[DFT (LDA)] Ge2STe (P21/m), (010) surface, 8.0 Å film: electron affinity χ = 4.35 eV
[MN15] H2Cu3O2F4 (P21/c) (remark: not the ground state): calculated largest energy gap near the Fermi level = 5.749 eV, calculated electronic gap between occupied and empty levels = 5.749 eV, max. atomic spin moment ms = 0.783 Bohr magnetons
[SevenNet-l3i5 (machine-learned potential)] Rb2AlInAs2O (P1): cell volume per atom = 27.8 Å³/atom
[SCAN+rVV10] pseudo-hollandite TlCr5S8, neutral vacancy on the Cr sublattice (site 3 of 3), periodic cell with 28 atoms (remark: not the ground state): calculated largest energy gap near the Fermi level = 0.679 eV, calculated electronic gap between occupied and empty levels = 0.000 eV